Co at the (20-21)[1-210] symmetric tilt grain boundary in hcp Ru, 1.39 solute atoms per nm²
functional: r2SCAN
remark: this method missed its lab check
lowest segregation energy E<sub>seg</sub>,min with respect to the most stable solute site in bulk Ru (negative if bound): -0.34 eV